Crystal  Case  Functional  Remark  r_min(Ru–Al) measured from the solute [Å]  r_min(Ru–Cu) measured from the solute [Å]  q_Bader of the Ru solute [e]  Site volume of the Ru solute from Voronoi tessellation [Å³]
Ru substituted on the Cu sublattice at the Al-terminated θ-CuAl₂(001) ‖ O-terminated α-quartz SiO₂(0001) coincidence interface  most stable site, one solute atom per 1.08 nm², matched at 3:5 surface cells, rotated by 15°, SiO2 strained by 3.5% and -0.4%  r2SCAN  an idealized interface, with no sites tried inside the SiO2; the partner has distorted  2.44  2.70  -3.91  14.4